Calculated properties

At the r2SCAN on HSE06 geometries level, Li on Ga's site next to N on O's site in beta-Ga2O3 (space group C2/m) (charge 0, spin 1/2, on the O site with 3 Ga at a mean 1.91 Å and the Ga site with 6 O at a mean 2.00 Å, about C1 symmetry, nucleus: Ga with 4 O at 1.80 to 1.96 Å, 2.78 Å from the atom with the most spin) shows a ⁶⁹Ga quadrupole coupling constant of 43.5 MHz and a net spin within the atom's Voronoi cell of 0.000 electrons.
At the HSE level, a Mn–P defect pair (Mn_Ga–P_N) in wurtzite GaN (charge +2, spin 1, about C3v symmetry, nucleus: Ga with 4 N at 1.94 to 1.98 Å, 4.82 Å from the atom with the most spin) shows a ⁶⁹Ga quadrupole coupling constant of 12.8 MHz, a quadrupolar asymmetry parameter ηQ of 0.00, a net spin within the atom's Voronoi cell of 0.001 electrons and a net p-electron spin within the atom's projector augmented-wave sphere of 0.001 electrons.